Calculations on C1 P1 Ti1 W1 (space group P-6m2) with DFT (PBEsol) yield a volume of 12.3 Å^3/atom.